| crystal | symmetry | theory | remark | me* [mₑ] |
|---|---|---|---|---|
| NbSe2Br2 | No. 12 | GGA-PBE | doubtful | 0.55 |
| Mo2W2S5Se3 | No. 8 | PBE+D3(BJ) | doubtful | 0.55 |